Compound, Space group, System, Theory, Remark, Result
one Ag atom on free-standing graphene with a divacancy whose 4 rim atoms are replaced by N, -, at its deepest site, r2SCAN+rVV10, -, perpendicular distance from the mid-plane of the sheet 0.37 Å; Bader charge on the Ag atom 0.91 e; Hirshfeld spin moment of Ag 0.42 Bohr magnetons; M_tot 1 Bohr magnetons; shortest silver–nitrogen distance 2.02 Å
amorphous InGaZnO4 (a-InGaZnO4), -, "Zn atom (bonded to 4 O; 3.85 Å from the defect) at interstitial H (charge +1; as a hydroxyl; nearest metals Zn at 2.3 Å, Ga at 2.5 Å, Zn at 2.6 Å, Ga at 2.7 Å and Zn at 3.4 Å)", HSE06 on r2SCAN geometries, such values missed their lab check; a learned potential made the glass, electric quadrupole interaction constant C_Q(⁶⁷Zn) 17.3 MHz
gas-phase reaction Al(C2H5)3 → Al(C2H5)2 + C2H5, -, -, a collision-limit estimate on ωB97M(2)//PBE0-D3(BJ) with Lindemann falloff, not checked against measurements, "log k upper limit (base 10, k in s⁻¹) at 300 °C and 100 Pa N2 -9.8"
clean TiN(100), -, "reaction Ru(C6H6)(chd) → Ru(chd)* + C6H6* (Ru(C6H6)(chd) = (benzene)(1,3-cyclohexadiene)ruthenium) at a full inhibitor layer of acetic acid (bound by AcOH → C2H3O2* + ½ H2; 5.6 per nm²), less one molecule per cell,, 1.78 nm² supercell, gas pressure 10 Pa", transition-state theory on rev-vdW-DF2//r2SCAN+rVV10, "not checked against measurements; a by-product's leaving isn't counted; from a constrained structure, not a true saddle; its electronic state is in doubt; the product can fall back, so it assumes a further step that takes 1 s; with estimated vibrations", "log10(net TOF / s⁻¹) at 150 °C, without competing reactions -5.7; log10(net TOF / s⁻¹) at 250 °C, without competing reactions -7.1; log10(net TOF / s⁻¹) at 350 °C, without competing reactions -8.0"
Si, #227, "cleavage along a (100) plane doped with As at Si sites, As at the cleaved surface after relaxation, As areal density 1.69 nm⁻², i.e. 1 per 4 in-plane primitive cells, uncharged cell, interlayer spacing 1.36 Å at the cut", r²SCAN, -, Bader charge on As -0.70 e; closest As-Si contact 2.429 Å; height of arsenic relative to the outermost substrate atom 0.05 Å; magnetic moment on the As atom 0.01 Bohr magnetons
gaseous CrO2, -, name: chromium dioxide, B2GP-PLYP-D3(BJ)//ωB97X-D3(BJ), not checked against measurements; the double hybrid and the other functionals disagree; spin-contaminated, IP_vert 11.69 eV
"antipolar orthorhombic (Pbca) HfO2 with Y on 6.25% of the cation sites, Si on 3.12% of the cation sites and compensating vacancies on 1.56% of the O sites", -, "stress-free, one quasi-random Hf29Y2SiO63 cell", r²SCAN, not checked against measurements, energy referenced to the polar Pca21 structure -6.4 meV per formula unit
B1 N1, #216, "(111) coherent twin boundary, rotational twin, 3% out-of-plane tensile strain, constant-stress energetics (work against the stress included)", LDA on r2SCAN geometries, -, "potential energy offset for electrons across the fault, cation-face side minus anion-face side 0.031 eV"
a free-standing (001) film of 6 cation layers cut from polar orthorhombic (Pca21) HfO2, -, "polar axis c, with 1 HF taken up on each face per 26 Å² cell, faces named by its polarization as cut", r2SCAN+rVV10, "not checked against measurements; the film left that phase as it relaxed, and what it became depends on the search", average cation Bader charge in cation layer 1 (counted from the positive polar surface) 2.64 e; average cation Bader charge in cation layer 2 (counted from the positive polar surface) 2.65 e; average cation Bader charge in cation layer 3 (counted from the positive polar surface) 2.65 e; average cation Bader charge in cation layer 4 (counted from the positive polar surface) 2.65 e; average cation Bader charge in cation layer 5 (counted from the positive polar surface) 2.65 e; average cation Bader charge in cation layer 6 (counted from the positive polar surface) 2.65 e
amorphous 2:2:1 indium-gallium-zinc oxide, -, "O atom (bonded to 1 In, 1 Ga and 2 Zn at 1.85 to 2.63 Å), quenched sample no. 4, free of defects", LAK on r2SCAN geometries, such values missed their lab check; a learned potential made the glass, ¹⁷O quadrupole coupling constant (C_Q) -3.42 MHz
Hf1 O4 Zr1, #4, "Cr_Zr defect, ordered alloy, under the most favorable growth conditions for the defect, Δμ_Cr = -4.49 eV and Δμ_Zr = -9.04 eV relative to the elemental phases", r2SCAN with HSE06 band edges, not checked against measurements, defect formation energy at mid-gap 0.57 eV
Ni substitutional at the Se site of freestanding single-layer 1T-PtSe2, -, -, rev-vdW-DF2, -, favoured charge state q for EF in the middle of the gap 0.00 e
reaction Ru(Me-amd)2* + H* → Ru(Me-amd)* + HMe-amd* on Ru(10-15), -, "HMe-amd: N,N'-dimethylacetamidine, Me-amd: N,N'-dimethylacetamidinate", r2SCAN+rVV10//rev-vdW-DF2, this method puts whole depositions too far uphill, "surface reaction energy ΔE, each adsorbate in its own cell -0.04 eV"
amorphous Ga2O3 (a-Ga2O3), -, "O atom (bonded to 3 Ga; 3.56 Å from the defect) at an O vacancy holding two H (charge +2; as one H on metal and a hydroxyl; the missing O was bonded to 3 Ga; nearest metals Ga at 1.8 Å, Ga at 1.9 Å, Ga at 2.4 Å, Ga at 3.1 Å and Ga at 3.5 Å)", r²SCAN, such values missed their lab check; a learned potential made the glass, ¹⁷O quadrupole coupling constant (C_Q) 5.73 MHz; EFG tensor asymmetry 0.36
reaction NiCp2* → Ni(Cp)* + (Cp)* on Ni/Si-terminated NiSi(111), -, -, r2SCAN+rVV10//rev-vdW-DF2, the same calculation in rev-vdW-DF2 missed its lab check; the saddle has no imaginary mode on a rigid slab; the saddle is mainly another motion than the bond's breaking, barrier height from the adsorbed reactant to the transition state 1.48 eV; ETS relative to the gas-phase reactant -0.29 eV
CH3CH2CH2CH3 on the Si-terminated C49-TiSi2(021) surface (a < c < b), -, -, detailed balance with unit sticking on rev-vdW-DF2, this method missed its lab check on binding energies, common logarithm of the desorption rate coefficient k_des in s⁻¹ at 200 °C 12.1; common logarithm of the desorption rate coefficient k_des in s⁻¹ at 300 °C 12.6; common logarithm of the desorption rate coefficient k_des in s⁻¹ at 400 °C 12.9